Ag2 Ta3, film, in (110) orientation,, about 7 Å thick by HSE12s => mean density of states in a window of roughly ±0.2 eV centred on E_F 0.541 states/eV per atom
Ta2PtPd4 (space group C2/m), (100) surface, 8.9 Å film by SOGGA => mean density of states in a window of roughly ±0.2 eV centred on E_F 0.658 states/eV per atom
ordered In0.8Ga0.2Te0.6Se0.4 (space group R3m, rhombohedral) by mBEEF (remark: doubtful) => mean density of states in a window of roughly ±0.2 eV centred on E_F 0.370 states/eV per atom
Mg2Pt4Pd2B, (101) film, about 9 Å thick ({111} on the underlying cubic axes) by HSE06 hybrid DFT (remark: doubtful) => mean density of states in a window of roughly ±0.2 eV centred on E_F 0.348 states/eV per atom
Co1 Ni4 Pt2 (space group C2/m, monoclinic), (110) face, 10.0 Å film by r2SCAN meta-GGA => mean density of states in a window of roughly ±0.2 eV centred on E_F 1.033 states/eV per atom, spin polarization near E_F -71.54 %, largest single-site spin moment (m_max) 2.151 μB
Sn1 Ta1, film, in (001) orientation,, about 11 Å thick, with Ga for the outermost Sn by DFT (PBEsol) => mean density of states in a window of roughly ±0.2 eV centred on E_F 0.614 states/eV per atom
Hf1 Nb2 Sn1 (space group P21/m, monoclinic) by SOGGA => mean density of states in a window of roughly ±0.2 eV centred on E_F 0.856 states/eV per atom
Sr2Pd2Ga (space group Fdd2), (100) surface, 5.1 Å film by HSE06 hybrid DFT => mean density of states in a window of roughly ±0.2 eV centred on E_F 0.511 states/eV per atom
Hf2PbC (space group P63/mmc), (11-20) surface, 6.7 Å film by EV93 => mean density of states in a window of roughly ±0.2 eV centred on E_F 0.576 states/eV per atom
La4YSe5 (space group I4/mmm), (110) surface, 8.9 Å film by r2SCAN meta-GGA => mean density of states in a window of roughly ±0.2 eV centred on E_F 0.471 states/eV per atom
Ga1 La2 Pt1 (space group P21/m, monoclinic), (010) face, 6.5 Å film by r2SCAN meta-GGA => mean density of states in a window of roughly ±0.2 eV centred on E_F 0.992 states/eV per atom
B6 Hf1 V2 (space group P6/mmm, hexagonal), (10-10) face, 13.7 Å film by DFT (PBEsol) => mean density of states in a window of roughly ±0.2 eV centred on E_F 0.368 states/eV per atom
TaSe2 (space group P-6m2), sheet, 3 layers by r2SCAN+rVV10 => mean density of states in a window of roughly ±0.2 eV centred on E_F 0.771 states/eV per atom
Al1 Cu2 Pt1 Sc4 (space group R-3m, rhombohedral), (11-20) face, 11.5 Å film by HSE06 hybrid DFT => mean density of states in a window of roughly ±0.2 eV centred on E_F 0.582 states/eV per atom
Cu1 Sc3 (space group Immm, orthorhombic) by r2SCAN meta-GGA => mean density of states in a window of roughly ±0.2 eV centred on E_F 1.012 states/eV per atom, Fermi-surface average of v_F 2.469 10⁵ m/s
Cu1 Mg2 Ni1 (space group Fm-3m, cubic), (110) face, 4.3 Å film by DFT (PBEsol) => mean density of states in a window of roughly ±0.2 eV centred on E_F 0.573 states/eV per atom
HfZrSbAs (space group P-3m1), (11-20) surface, 3.9 Å film by r2SCAN meta-GGA => mean density of states in a window of roughly ±0.2 eV centred on E_F 0.539 states/eV per atom
Cr6 Ge6 Y1 (space group P6/mmm, hexagonal), (10-11) face, 11.6 Å film by HSE06 hybrid DFT => mean density of states in a window of roughly ±0.2 eV centred on E_F 0.413 states/eV per atom
InSn3Se4 (space group P4/mmm), (110) surface, 11.8 Å film by DFT (PBEsol) (remark: doubtful: the cells may differ in a second way, such as a distortion that only some of them made, so their differences needn't come from the stated change) => mean density of states in a window of roughly ±0.2 eV centred on E_F 0.194 states/eV per atom
Mo3 V2 (space group R-3m, rhombohedral) by OFR2 => mean density of states in a window of roughly ±0.2 eV centred on E_F 0.615 states/eV per atom
Ba1 Gd1 O2 (space group R-3m, rhombohedral), (11-20) face, 3.5 Å film by MS1 => mean density of states in a window of roughly ±0.2 eV centred on E_F 0.259 states/eV per atom, spin polarization near E_F 65.36 %, largest single-site spin moment (m_max) 6.919 μB
Fe5Co3 (space group I4/mmm), (100) surface, 4.0 Å film by r2SCAN meta-GGA => mean density of states in a window of roughly ±0.2 eV centred on E_F 0.706 states/eV per atom, largest single-site spin moment (m_max) 3.070 μB
B2 Ca1 Ir2 (space group Fddd, orthorhombic), (010) face, 9.2 Å film by HSE06 hybrid DFT => mean density of states in a window of roughly ±0.2 eV centred on E_F 0.286 states/eV per atom
Ag2 Ca3 Mg1 (space group P4/mmm, tetragonal), (110) face, 10.3 Å film by r2SCAN meta-GGA => mean density of states in a window of roughly ±0.2 eV centred on E_F 0.771 states/eV per atom
Ga2 Pd1 Pt1 Zr2 (space group P-6m2, hexagonal) by r2SCAN+SOC => mean density of states in a window of roughly ±0.2 eV centred on E_F 0.574 states/eV per atom
Mn8 N1 (space group Fm-3m, cubic) by DFT (PBEsol) (remark: doubtful) => mean density of states in a window of roughly ±0.2 eV centred on E_F 0.852 states/eV per atom, spin polarization near E_F -29.05 %, shear modulus (VRH average) 135.6 GPa, VRH-averaged elastic modulus E 340.9 GPa, elastic stiffness coefficient c11 349.0 GPa, elastic stiffness coefficient c12 176.2 GPa
AgCuSn (space group F-43m) by HSE06 hybrid DFT => mean density of states in a window of roughly ±0.2 eV centred on E_F 0.305 states/eV per atom, Fermi-surface average of v_F 13.68 10⁵ m/s
Ag1 In2 Ni2 (space group P3m1, trigonal), (11-20) face, 8.6 Å film by r2SCAN meta-GGA (remark: doubtful) => mean density of states in a window of roughly ±0.2 eV centred on E_F 0.603 states/eV per atom
Cu1 Sn2, film, in (001) orientation,, about 12 Å thick, with In for the outermost Sn by HSE12 => mean density of states in a window of roughly ±0.2 eV centred on E_F 0.400 states/eV per atom
Mg1 Sb2 Zr1 (space group P-3m1, trigonal), (10-10) face, 14.1 Å film by r2SCAN+SOC => mean density of states in a window of roughly ±0.2 eV centred on E_F 0.308 states/eV per atom
ZrZn3 (space group P63/mmc) by DFT (PBEsol) => mean density of states in a window of roughly ±0.2 eV centred on E_F 0.397 states/eV per atom
ordered Cs0.5Na0.5CdSb (space group P-3m1, trigonal) by DFT-LDA => mean density of states in a window of roughly ±0.2 eV centred on E_F 0.076 states/eV per atom